rhombohedral Ni-Au-Cd compound NiAuCd₂ (R3m) | PET-OMat-S (machine-learned potential) | shear modulus (Hill average): 18.47 GPa | Young's modulus (Hill average): 51.59 GPa | elastic constant C11: 97.36 GPa | elastic constant C12: 67.98 GPa | elastic constant C13: 69.01 GPa | elastic constant C33: 158.6 GPa
tetragonal Al₃P₂As (I4̄m2) | GFN1-xTB (tight binding) | shear modulus (Hill average): 34.81 GPa | Young's modulus (Hill average): 89.41 GPa | elastic constant C11: 123.9 GPa | elastic constant C12: 29.94 GPa | elastic constant C13: 53.87 GPa | elastic constant C33: 98.92 GPa
trigonal Sn₄GeS₄Se₆ (P3m1) | rVV10 | shear modulus (Hill average): 16.90 GPa | Young's modulus (Hill average): 43.86 GPa | elastic constant C11: 97.17 GPa | elastic constant C12: 33.93 GPa | elastic constant C13: 20.22 GPa | elastic constant C33: 33.28 GPa
monoclinic CsRb₂Ir₃Te₆ (cesium rubidium iridium telluride) (Cm) | MACE-MPA-0 (machine-learned potential) | shear modulus (Hill average): 22.71 GPa | Young's modulus (Hill average): 58.36 GPa | Poisson's ratio (Hill average): 0.285 | longitudinal speed of sound in a polycrystal: 3.179 km/s | transverse speed of sound in a polycrystal: 1.743 km/s | elastic Debye temperature: 185.2 K
AlInV2O8 (C2/m) | r2SCAN | shear modulus (Hill average): 58.70 GPa | Young's modulus (Hill average): 148.4 GPa | highest zone-centre vibration of the computed cell: 984.2 cm⁻¹ | energy of mixing from InVO4 and AlVO4 in the Cmcm structure: -4.434 meV/atom | Poisson's ratio (Hill average): 0.264 | longitudinal speed of sound in a polycrystal: 6.569 km/s
orthorhombic Ru₂NiPtO₈ (ruthenium nickel platinum oxide) (Immm) | PET-OMat-S (machine-learned potential) | shear modulus (Hill average): 91.98 GPa | Young's modulus (Hill average): 239.8 GPa | Poisson's ratio (Hill average): 0.304 | longitudinal speed of sound in a polycrystal: 6.593 km/s | transverse speed of sound in a polycrystal: 3.500 km/s | elastic Debye temperature: 527.5 K
YHfZn2 (P4/mmm) | SevenNet-0 (machine-learned potential) | shear modulus (Hill average): 18.42 GPa | Young's modulus (Hill average): 51.56 GPa | elastic constant C11: 108.1 GPa | elastic constant C12: 80.24 GPa | elastic constant C13: 77.74 GPa | elastic constant C33: 89.27 GPa
cubic Li₂TlP (lithium thallium phosphide) (Fm3̄m) | PBEsol | shear modulus (Hill average): 19.34 GPa | Young's modulus (Hill average): 50.78 GPa | elastic constant C11: 96.98 GPa | elastic constant C12: 19.28 GPa | elastic constant C44: 11.63 GPa | Poisson's ratio (Hill average): 0.313
orthorhombic TiVTaC₃ (titanium vanadium tantalum carbide) (Imm2) | SevenNet-l3i5 (machine-learned potential) | shear modulus (Hill average): 169.8 GPa | Young's modulus (Hill average): 428.2 GPa | Poisson's ratio (Hill average): 0.261 | longitudinal speed of sound in a polycrystal: 7.839 km/s | transverse speed of sound in a polycrystal: 4.456 km/s | elastic Debye temperature: 679.5 K
rhombohedral Hg₄STe₃ (R3m) | PET-OMat-S (machine-learned potential) | shear modulus (Hill average): 13.61 GPa | Young's modulus (Hill average): 36.19 GPa | elastic constant C11: 57.27 GPa | elastic constant C12: 24.43 GPa | elastic constant C13: 23.63 GPa | elastic constant C33: 60.89 GPa
ScZr3O (Pm-3m) | PET-OMAD-S (machine-learned potential) | shear modulus (Hill average): 48.57 GPa | Young's modulus (Hill average): 128.1 GPa | elastic constant C11: 165.6 GPa | elastic constant C12: 93.97 GPa | elastic constant C44: 59.54 GPa | Poisson's ratio (Hill average): 0.319
orthorhombic Ba-Pt-Zn-Cd compound Ba₄Pt₄Zn₃Cd (Imm2) | PET-MAD-S 1.6 (machine-learned potential) | shear modulus (Hill average): 18.79 GPa | Young's modulus (Hill average): 50.57 GPa | highest zone-centre vibration of the computed cell: 193.6 cm⁻¹ | energy of mixing from BaPtZn and BaPtCd in the P63/mmc structure: 3.639 meV/atom | Poisson's ratio (Hill average): 0.345 | longitudinal speed of sound in a polycrystal: 3.053 km/s
Sr2Zn3Ge (R-3m) | SevenNet-l3i5 (machine-learned potential) (remark: doubtful: it relaxed to a cell whose proportions differ from the given one's by over 8%) | shear modulus (Hill average): 16.09 GPa | Young's modulus (Hill average): 41.99 GPa | elastic constant C11: 71.53 GPa | elastic constant C12: 34.34 GPa | elastic constant C13: 28.28 GPa | elastic constant C33: 32.59 GPa
tetragonal Al₄SnSiSe₂ (I4̄) | PET-OMat-S (machine-learned potential) | shear modulus (Hill average): 28.77 GPa | Young's modulus (Hill average): 72.34 GPa | highest zone-centre vibration of the computed cell: 416.2 cm⁻¹ | energy of mixing from Al2SiSe and Al2SnSe in the I-42d structure: 11.39 meV/atom | Poisson's ratio (Hill average): 0.257 | longitudinal speed of sound in a polycrystal: 5.147 km/s
tetragonal Ti₃Pt₃Ge₂Si (I4̄m2) | PET-OMAD-S (machine-learned potential) | shear modulus (Hill average): 62.29 GPa | Young's modulus (Hill average): 165.6 GPa | elastic constant C11: 257.1 GPa | elastic constant C12: 93.74 GPa | elastic constant C13: 133.0 GPa | elastic constant C33: 216.9 GPa
monoclinic Mo₃RuCN₃ (Pm) | SevenNet-0 (machine-learned potential) (remark: doubtful: the cell is unstable against strain in DFT) | shear modulus (Hill average): 57.94 GPa | Young's modulus (Hill average): 161.3 GPa | Poisson's ratio (Hill average): 0.392 | longitudinal speed of sound in a polycrystal: 6.068 km/s | transverse speed of sound in a polycrystal: 2.559 km/s | elastic Debye temperature: 394.8 K
monoclinic Ta-Ti-Mo compound TaTiMo₁₀ (C2/m) | EAM (force field) | shear modulus (Hill average): 111.3 GPa | Young's modulus (Hill average): 289.4 GPa | highest zone-centre vibration of the computed cell: 298.3 cm⁻¹ | energy of mixing from TiMo5 and TaMo5 in the Cmmm structure: -3.204 meV/atom | Poisson's ratio (Hill average): 0.300 | longitudinal speed of sound in a polycrystal: 6.140 km/s
orthorhombic scandium(III) phosphate (ScPO₄) (Cmmm) | PET-OMAD-S (machine-learned potential) | shear modulus (Hill average): 130.1 GPa | Young's modulus (Hill average): 326.0 GPa | Poisson's ratio (Hill average): 0.253 | longitudinal speed of sound in a polycrystal: 9.847 km/s | transverse speed of sound in a polycrystal: 5.662 km/s | elastic Debye temperature: 882.6 K
cubic Rh-Cu-Al compound RhCuAl₆ (Fm3̄m) | PET-OMAD-S (machine-learned potential) | shear modulus (Hill average): 29.33 GPa | Young's modulus (Hill average): 81.67 GPa | elastic constant C11: 183.3 GPa | elastic constant C12: 97.50 GPa | elastic constant C44: 22.64 GPa | Poisson's ratio (Hill average): 0.392
hexagonal Hf-Au-Zn compound HfAuZn (P6̄m2) | PET-OMat-S (machine-learned potential) | shear modulus (Hill average): 45.49 GPa | Young's modulus (Hill average): 121.6 GPa | elastic constant C11: 221.9 GPa | elastic constant C12: 91.70 GPa | elastic constant C13: 87.29 GPa | elastic constant C33: 156.1 GPa
trigonal Sr-Y-Pt-Zn compound SrYPt₂Zn₂ (P3̄m1) | PET-OMat-S (machine-learned potential) | shear modulus (Hill average): 22.18 GPa | Young's modulus (Hill average): 60.01 GPa | elastic constant C11: 120.7 GPa | elastic constant C12: 76.27 GPa | elastic constant C13: 44.39 GPa | elastic constant C33: 75.24 GPa
orthorhombic Nb-Ru-Pd-Cu compound NbRuPdCu (Pmmm) | MACE-MPA-0 (machine-learned potential) | shear modulus (Hill average): 87.49 GPa | Young's modulus (Hill average): 232.9 GPa | Poisson's ratio (Hill average): 0.331 | longitudinal speed of sound in a polycrystal: 5.763 km/s | transverse speed of sound in a polycrystal: 2.896 km/s | elastic Debye temperature: 396.7 K
orthorhombic Sc-Mg-La compound ScMgLa₂ (Pmm2) | PET-OMat-S (machine-learned potential) | shear modulus (Hill average): 17.19 GPa | Young's modulus (Hill average): 42.59 GPa | Poisson's ratio (Hill average): 0.239 | longitudinal speed of sound in a polycrystal: 3.226 km/s | transverse speed of sound in a polycrystal: 1.889 km/s | elastic Debye temperature: 200.9 K
monoclinic lithium metavanadate (LiVO₃) (Cm) | PET-OMAD-S (machine-learned potential) | shear modulus (Hill average): 13.05 GPa | Young's modulus (Hill average): 35.63 GPa | Poisson's ratio (Hill average): 0.365 | longitudinal speed of sound in a polycrystal: 5.161 km/s | transverse speed of sound in a polycrystal: 2.378 km/s | elastic Debye temperature: 321.7 K